DFT results

[r²SCAN+U] MnSiO3 [C2/c, monoclinic], (22-1) slab (remark: perhaps lowered by a distortion): surface energy = 1.14 J m-2
[r2SCAN meta-GGA] chalcopyrite InCuS2, (110) slab: surface energy = 0.52 J m-2